Simulation summary

We ran r²SCAN on an O atom (of a hydroxyl; neighbours Zn at 2.01 Å (which has 4 O), Zn at 2.06 Å (5 O), In at 2.45 Å (6 O); H at 0.975 Å; 0.98 Å from the defect) at interstitial H (charge -1; as a hydroxyl; nearest metals Ga at 2.4 Å, Zn at 2.5 Å, Zn at 2.5 Å, In at 2.6 Å and In at 3.1 Å) in low-density amorphous InGaZnO$_{4}$ (5.24 g/cm³) (remark: not checked against measurements; a learned potential made the glass; metals trap two of the electrons, and in HSE06 such forms are almost never as stable as charge +1; includes a lasting rearrangement of the glass; without the cell's charged background, about 0.2 eV higher per unit of positive charge; with the core hole its sign may differ) and found that its initial-state O 1s binding-energy shift (relative to its element's mean in the defect-free film) is 0.12 eV and its initial-state O 1s binding-energy shift (relative to the same atom without the defect) is 0.73 eV. When an In atom (bonded to 5 O; 2.52 Å from the defect) at an O vacancy holding two H (charge +2; as one H on metal and a hydroxyl; the missing O was bonded to 3 In and 1 Ga; nearest metals Ga at 1.8 Å, In at 2.3 Å, In at 2.5 Å, In at 2.5 Å and Ga at 3.6 Å) in amorphous 2:1:2 indium-gallium-zinc oxide is calculated with HSE06 on r2SCAN geometries (remark: such values missed their lab check, which had only other elements; a learned potential made the glass), the quadrupole coupling C_Q of ¹¹⁵In is -281 MHz. We ran HSE on the F-vacancy pair (F$_\text{O}$–V$_\text{In}$) in cubic indium oxide (ground-state configuration in each charge state) (remark: not checked against measurements) and found that its change in formation energy at a hydrostatic volume change of -1.5% (charge -2, Fermi level at the valence band top) is 107 meV, its change in formation energy at a hydrostatic volume change of +1.5% (charge -2, Fermi level at the valence band top) is -124 meV, its change in formation energy at -2% biaxial strain in the (001) plane in the most favourable orientation (charge -2, Fermi level at the valence band top) is -19 meV, its change in formation energy at +2% biaxial strain in the (001) plane in the most favourable orientation (charge -2, Fermi level at the valence band top) is -304 meV, its change in formation energy at -1% strain under uniaxial stress along [110] in the most favourable orientation (charge -2, Fermi level at the valence band top) is -27 meV and its change in formation energy at +1% strain under uniaxial stress along [110] in the most favourable orientation (charge -2, Fermi level at the valence band top) is -67 meV. We ran transition-state theory on r2SCAN+rVV10 on the reaction HfCl4 → HfCl3* + Cl* at a full inhibitor layer of CF3COOH (bound by CF3COOH → C2O2F3* + ½ H2; 6.3 per nm²), less one molecule per cell, on clean Ru(0001) surface (10 Pa gas pressure, 1.57 nm² cell) (remark: not checked against measurements; from a constrained structure, not a true saddle; includes a rearrangement of the surface; the inhibitors move aside, over an unknown barrier; the top may be a constrained point on the way into the layer; with estimated vibrations) and found that its log10 of the net rate per site in s⁻¹, ignoring competing reactions (150 °C) is -3.8, its log10 of the net rate per site in s⁻¹, ignoring competing reactions (250 °C) is -3.0 and its log10 of the net rate per site in s⁻¹, ignoring competing reactions (350 °C) is -2.5. We ran HSE on the Si-O pair (Si$_\text{Hf}$–O$_\text{i}$) in monoclinic hafnium oxide (charge -1, spin 1/2, about C1 symmetry, nucleus: Hf with 7 O at 2.06 to 2.20 Å, 2.14 Å from the atom with the most spin) (remark: this charge is never the stable one; the isotropic part lacks core polarization) and found that its isotropic ¹⁷⁷Hf hyperfine coupling a is -8.77 MHz and its axial ¹⁷⁷Hf hyperfine coupling b (A∥ = a + 2b) is 0.72 MHz. We ran PBEsol ΔSCF on r2SCAN+rVV10 geometries on a Cl atom (in Cl4Ta; bonded to Ta, and to 2 Ru of the surface) of reacted TaCl5 (split into Cl4Ta (on Al and Ru) and Cl (on Al and Ru)) on bare, unpassivated (110) RuAl (adsorbate coverage of 1.00 per nm²) (remark: not checked against measurements; other products may be lower) and found that its core-level Cl 2p3/2 binding-energy shift (relative to Cl bonded to Ta in gaseous TaCl5, the mean over its unlike such atoms, after adding the adsorbate-free surface's work function) is -2.33 eV. We ran PBEsol on rescaled r2SCAN geometries on B trapped at a vacancy of N in tantalum nitride (TaN) (P-6m2, #187) (B coordinated by 6 Ta, vacancy formation energy included, referenced to α-rhombohedral B and elemental N) (remark: not checked against measurements) and found that its solution energy (without zero-point energy) is 3.06 eV. We ran r2SCAN+rVV10 on Zr(NEtMe)4 adsorbed on bare α-quartz SiO2(0001), closed by siloxane bridges (coverage 0.70 × 10¹⁴ cm⁻², molecular state) (remark: not checked against measurements) and found that its adsorption energy (negative if bound) is -0.76 eV. We ran a mean-field microkinetic model on rev-vdW-DF2 (worse than guessing on published processes) on thermal ALD of TaSi$_{2}$ on Si-terminated TaSi$_{2}$(10-12) using TaF$_{5}$ and then SiH$_{3}$CH$_{3}$ (doses: 10 Pa for 2 s then 100 Pa for 10 s, with 5 s purges) (remark: this model missed its lab check; some by-products' volatility is assumed; saturation is unsure, as dense layers rebuild the surface; no growth of TaSi2, with solid C favoured; that may be false, as this functional puts deposition too far uphill; not yet steady) and found that its net Si growth per cycle (200 °C) is 0.0069 atoms/nm² and its net Ta growth per cycle (200 °C) is 0.00 atoms/nm². We ran LDA on r2SCAN+rVV10 geometries on a short-circuited Ir(111)/ZrO$_{2}$(111)/Ir(111) capacitor with the film in the ferroelectric Pca2_1 phase (monodomain ferroelectric 6 cation layers thick, fcc Ir strained to be commensurate with it, sharp interfaces, zero of polarization at cubic fluorite) (remark: not checked against measurements) and found that its out-of-plane electric field in the film (negative if it opposes the polarization) is 1.2 MV/cm. When the gas-phase dissociative ionization e⁻ + Sn(GeH3)Cl3 → Sn(GeH3)Cl2 + Cl⁺ + 2 e⁻ is calculated with B2GP-PLYP-D3(BJ)//ωB97X-D3(BJ) (remark: not checked against measurements), the thermochemical threshold energy at 0 K is 16.51 eV. When HF attack on an In(OH)$_{2}$(H$_{2}$O)-OIn(OH)$_{2}$(H$_{2}$O) cluster representing In$_{2}$O$_{3}$ with In–O bond rupture in aqueous medium (3 extra explicit H2O, [etchant] = 1 M, incoming ligand coordinates to the metal first) is calculated with ωB97M-V/SMD//B3LYP-D4 (remark: this method missed its lab check; includes the metal's uptake of water; the metal may hold too few waters; forms with a further bridge, which can be much lower, were left out), the electronic energy of the reactant complex relative to the separated reactants is -136.5 kJ/mol, the electronic energy of the first transition state relative to the separated reactants (In-F forms) is -105.4 kJ/mol, the electronic energy of the intermediate relative to the separated reactants (with the bond whole and a new group other than water on the metal) is -150.7 kJ/mol, the electronic energy of the second transition state relative to the separated reactants (In-O breaks) is -97.9 kJ/mol and the electronic energy of the product complex relative to the separated reactants is -105.2 kJ/mol.